| Formula | Symmetry | expt. | Theory | Result |
|---|---|---|---|---|
| rock-salt strontium sulfide | - | static permittivity = 9.4 | DFT-PBEsol | ε(0) 11 |
| Sn₃Mg₂S₄Se | Imm2, No. 44 | - | DFT (LDA) | theoretical E_gap 0.0 eV |
| Pt4GeSi3 | Pm | - | MACE-MPA-0 (machine-learned potential) | cell volume per atom 16 Å3/atom |
| tungsten digermanide | I4/mmm, No. 139 | - | DFT-PBEsol | density of states within about 0.2 eV of the Fermi energy 0.280 states/eV per atom; avg. Fermi velocity vF 4.644 10⁵ m/s |